Simulation summary

Within r2SCAN-D4//ωB97X-D3(BJ), gaseous CCl2I (name: dichloroiodomethyl radical) is found to have an adiabatic ionization potential of 7.80 eV. Within r2SCAN+rVV10, the reaction H2(g) + CH3* → H* + CH4(g) (exchange with a surface group; the molecule's H atom bonds to the surface group's C atom, and the rest of the molecule stays on the surface) at a surface Ga atom on otherwise bare GaN(11-20) (a neighbouring N bears H, 1.14 nm² cell) is found to have a ΔZPE of the transition state relative to the separated reactants of 0.06 eV and a ZPE contribution to the overall reaction energy, with reactants and products both at infinite separation of 0.16 eV. Within ωB97M-V//ωB97X-D3(BJ), the gas-phase dissociation Ga(SiH3)3⁻ → Ga(SiH3)2 + SiH3⁻ (remark: not checked against measurements) is found to have an energy change on dissociation at 0 K of 2.80 eV. initially bare Al(110), after adsorbing 8.9 N per nm² (0.90 nm² cell) was studied in r2SCAN+rVV10 (remark: a rebuilt layer, which a real surface needn't reach; from a provisional projection), where its average ICOHP(N–Al) (added N bound to 4 Al, one or more of which sit over 0.6 Å above it) equals -5.13 eV and its ICOBI_avg(N–Al) for introduced N bound to 4 Al (the highest of them more than 0.6 Å above that N) equals 0.61. borosilicate glass (4 B : 15 Si) with a single Co interstitial (charge +1, mean over cells' lowest sites) was studied in r²SCAN (remark: the glass is a bond-switching model), where its Q$_{B}$(Co) equals 0.80 e and its net spin moment equals 2 Bohr magnetons. Within HSE06 ΔSCF on r2SCAN+rVV10 geometries, a C atom (in C2H9N2Si; bonded to 3 H and Si; one of 2 alike) of the adsorbed product of the step O-SiMe2(NMe2)* + N2H4 → O-SiMe2(NHNH2)* + HNMe2 (earlier: SiMe2(NMe2)2 binds at O-H and loses NMe2 as HNMe2) on α-cristobalite SiO2(101) with 4.9 single silanols per nm² (coverage 0.61 per nm²) (remark: not checked against measurements; the product may have lower forms) is found to have a C 1s core-level shift with respect to C bound to 3 H and Si in gaseous bis(dimethylamino)dimethylsilane of 0.50 eV. The band of the bend of OH bonded to three Zn (the higher in wavenumber of 2 such; 2 modes per cell) at the reacting site before the step O-H* + SiMe3(NMe2) → O-SiMe3* + HNMe2 on hydroxylated w-ZnO(0001) with a bridging OH density of 5.6 nm⁻² (1.1 nm² cell) was studied in r2SCAN+rVV10 (remark: such values missed their lab check in r2SCAN+rVV10; the slab has an unscreened polarization field), where its harmonic band position averaged over modes with intensities as weights equals 592 cm-1 and its vibrational wavenumber in the harmonic approximation with hydrogen exchanged for deuterium equals 442 cm-1. Randomly placed interstitial C atoms in NiSi2 in Fm-3m (12.1 per 100 lattice sites) was studied in LDA on PBEsol geometries (remark: the lattice partly rebuilt itself on relaxing; a cell changed shape, which a film might not allow), where its g(E$_{F}$), electronic density of states per atom at the Fermi level equals 0.26 states/(eV atom).